Simulation summary

amorphous In-Ga-Zn oxide (In:Ga:Zn = 1:3:6), O atom (bonded to 3 Ga and 1 Zn; to 2 Ga and 1 Zn without the defect; 3.00 Å from the defect) at interstitial H (charge -1; as H on metal; nearest metals Zn at 1.6 Å, Ga at 2.4 Å, Zn at 2.8 Å, Zn at 2.9 Å and Zn at 3.0 Å); HSE06 on r2SCAN geometries (remark: such values missed their lab check; a learned potential made the glass; usually not the lowest form at this charge); ¹⁷O NMR quadrupolar coupling parameter C_Q -3.00 MHz
m-hafnium oxide, O self-interstitial, charge +2, atom: Hf with 8 O at 2.04 to 2.27 Å, 2.3 Å from the defect; r²SCAN; Hf Bader charge q (ground state) 2.62 e; Hf Bader charge variation ΔQ with respect to the perfect lattice -0.03 e
perovskite CaSnO3, stress-free, space group Pnma; GGA-PBEsol (remark: not checked against measurements); ω_min of the optical phonons at Γ (20-atom cell, nonanalytic term excluded) 94 1/cm; highest optical phonon frequency at q = 0 (20-atom cell, no non-analytical correction) 691 1/cm
gas-phase dissociative electron attachment e⁻ + GeF4(PMe3) → GeF4⁻ + PMe3; PBE0-D3(BJ)//ωB97X-D3(BJ) (remark: not checked against measurements); minimum energy thermochemically required for the reaction at 0 K -0.55 eV